First-principles data

When an additional He atom in a-Ru50Ta50 (in one cell, at the most stable site, with nearby atoms Ta 1.96, Ru 2.42, Ru 2.56 Å away) is calculated with r2SCAN meta-GGA (remark: a learned potential made the glass), the lowest of the three He vibrational frequencies with host atoms fixed is 371 cm-1, the rigid-host ν_vib(He) for the middle of the three modes is 461 cm-1 and the helium vibrational wavenumber in the fixed host (highest of three modes) is 556 cm-1.

We ran r2SCAN meta-GGA on an additional He atom in a-Ta2N (in one cell, at the most stable site, with nearby atoms N 2.24, Ta 2.25, N 2.42, N 2.45, N 2.50, Ta 2.81 Å away) (remark: a learned potential made the glass) and found that its lowest of the three He vibrational frequencies with host atoms fixed is 334 cm-1, its rigid-host ν_vib(He) for the middle of the three modes is 407 cm-1 and its helium vibrational wavenumber in the fixed host (highest of three modes) is 542 cm-1.